Crystal; Space group; System; Theory; Remark; Result
KCaScF6; No. 174; -; DFT-r2SCAN; -; "lowest zone-center optical phonon frequency (negative if imaginary) 81.82 cm⁻¹; mean electronic dielectric constant ε∞ 2.460; orientationally averaged refractive index in the long-wavelength limit 1.569; birefringence n∥ − n⊥ relative to the optic axis 0.034"
CaLaAgSe3; No. 11; -; DFT-PBEsol; -; "hole conductivity effective mass (directional harmonic mean) 0.550 m₀; VRH shear modulus G 27.98 GPa; Young's modulus E in the Hill approximation 70.77 GPa; VRH Poisson's ratio 0.265; longitudinal sound velocity vl (polycrystalline) 3.893 km/s"
plutonium trichloride; No. 176; under biaxial strain of +1.5% in the (0001) plane; DFT-r2SCAN; doubtful; "D(E) averaged from about 0.2 eV below to about 0.2 eV above EF 1.241 states/eV per atom; degree of spin polarisation around EF 100 %"
LaFe2SiP; No. 107; -; HISS; -; V/N 15 Å³ per atom